DFT results

PBEsol gives Ti2N2O in Cmc21 (remark: doubtful) a hole effective mass m_h* harmonically averaged over directions of 1.781 mₑ.
rev-vdW-DF2 gives an atomically thin sheet of rhombohedral chromium tribromide (layer count 2) a hole effective mass m_h* harmonically averaged over directions of 2.556 mₑ and a largest single-site spin moment (m_max) of 2.905 μ_B.
GLLB-SC predicts that HfZrS4 in C2/m has a hole effective mass m_h* harmonically averaged over directions of 0.872 mₑ.
LDA (VWN) predicts that a sheet of 3R-WS2 in R3m (3 layers) has a hole effective mass m_h* harmonically averaged over directions of 0.693 mₑ.
r2SCAN predicts that MgGeSn2O6 in R3 has a hole effective mass m_h* harmonically averaged over directions of 1.990 mₑ.
LAK gives NbTaNa2O6 in R3 (remark: doubtful) a hole effective mass m_h* harmonically averaged over directions of 3.464 mₑ.
optB88-vdW predicts that K3AuSi4 in Pmmn has a hole effective mass m_h* harmonically averaged over directions of 0.698 mₑ.
PBE predicts that Ga2ScInO6 in R3 (remark: doubtful) has a hole effective mass m_h* harmonically averaged over directions of 2.056 mₑ.
r2SCAN+rVV10 gives GeSb2SeTe3 in R3m a hole effective mass m_h* harmonically averaged over directions of 0.089 mₑ.
PBEsol predicts that Mg2SiGeO6 in R3 has a hole effective mass m_h* harmonically averaged over directions of 2.120 mₑ.
PBE+D3 gives GaBAsSb in R3m a hole effective mass m_h* harmonically averaged over directions of 0.159 mₑ.
PBE gives Sc4ZnMgN4F4 in F-43m (remark: doubtful) a hole effective mass m_h* harmonically averaged over directions of 3.061 mₑ.
PBE predicts that Al12As9SbP2 in Pm has a hole effective mass m_h* harmonically averaged over directions of 0.259 mₑ and a formation energy referenced to the Pmm2 phases of Al4As3Sb and Al4As3P of 4.046 meV atom⁻¹.
RPBE predicts that KSbO3 (potassium metaantimonate) in R-3 (remark: doubtful) has a hole effective mass m_h* harmonically averaged over directions of 4.687 mₑ.
PBEsol gives WTeMo2O12 in Cm (remark: doubtful) a hole effective mass m_h* harmonically averaged over directions of 1.600 mₑ.
revPBE gives NbTaLi2O6 in R3 a hole effective mass m_h* harmonically averaged over directions of 1.998 mₑ.
PBEsol predicts that Li2NbBiO6 in R-3 has a hole effective mass m_h* harmonically averaged over directions of 2.114 mₑ, a VRH shear modulus G of 77.20 GPa, a Hill Young's modulus E_H of 192.7 GPa, an elastic constant C11 of 227.9 GPa and an elastic constant C12 of 56.38 GPa.
vdW-DF-cx gives Mo3SeS5 in Cm a hole effective mass m_h* harmonically averaged over directions of 0.723 mₑ.
PBE predicts that Na6AsPSe8 in P-4 has a hole effective mass m_h* harmonically averaged over directions of 0.821 mₑ and a formation energy referenced to the P-421c phases of Na3AsSe4 and Na3PSe4 of 0.271 meV atom⁻¹.
r2SCAN predicts that CdGeSe2 in R3m (remark: doubtful: the gap is so narrow that the bands may be inverted) has a hole effective mass m_h* harmonically averaged over directions of 0.631 mₑ.
r2SCAN+SOC gives WCu2P2Cl2 in Fmm2 a hole effective mass m_h* harmonically averaged over directions of 0.797 mₑ.
MS2 predicts that Mg5Zn2Se7 in Immm has a hole effective mass m_h* harmonically averaged over directions of 0.508 mₑ.
LDA predicts that GaInCu2O4 in P-3m1 (remark: doubtful) has a hole effective mass m_h* harmonically averaged over directions of 2.393 mₑ.
rev-vdW-DF2 predicts that SnGeS4 in I41/a (remark: doubtful) has a hole effective mass m_h* harmonically averaged over directions of 1.525 mₑ.